Computed values

According to r2SCAN+SOC, a neutral Sc-on-Sb antisite defect (Sc_Sb) in Sc3C2Sb (space group P63/mmc, hexagonal) (supercell of 36 atoms) has a mean density of states in a window of roughly ±0.4 eV centred on E_F of 0.483 states/eV per atom.
According to rev-vdW-DF2, P substituting for Se (P_Se) (site 5 of 5) in Ta2Pt2Se5Te3 (space group P3m1, trigonal) (1 of 20 replaced) has a mean density of states in a window of roughly ±0.4 eV centred on E_F of 0.416 states/eV per atom.